DFT results

crystal	symmetry	case	theory	remark	result
Mg2PdAl	P63/mmc	(0001) surface, 4.3 Å film	PBEsol	-	E_surf 0.91 J m⁻²
In2Al2PSb3	P1	Sn substituting for Sb (site 2 of 3), 1 in 12	HSE06	doubtful: it includes the strain energy of another functional's geometry	energy of substitution 1.35 eV
Sc2Ir6B	Fm-3m	(111) surface, 4.6 Å film	HSE06	-	work function Φ 4.91 eV
monoclinic ordered Mg0.5Cd0.5S	Cm, No. 8	-	PBEsol	-	formation enthalpy -1.02 eV per atom